Computed values

## NaHg (Cmmm), wavelength: 800, thickness: 10
PBEsol, for the best-conducting or the mean polarisation results
lowest plasmon energy ħω_p (highest-conductivity or averaged polarization): 1.84 eV

## CuAs2 (Pa-3)
r²SCAN, for the best-conducting or the mean polarisation results
lowest plasmon energy ħω_p (highest-conductivity or averaged polarization): 19.69 eV

## Ir5Lu6Li16Na9 (P4/mmm)
r²SCAN, for the best-conducting or the mean polarisation results
remark: above a zero of ε1 at 3.92 eV that is too damped to count
lowest plasmon energy ħω_p (highest-conductivity or averaged polarization): 10.19 eV

## Heusler Pd2LiGe
r²SCAN, for the best-conducting or the mean polarisation results
remark: above a zero of ε1 at 2.63 eV that is too damped to count
lowest plasmon energy ħω_p (highest-conductivity or averaged polarization): 14.69 eV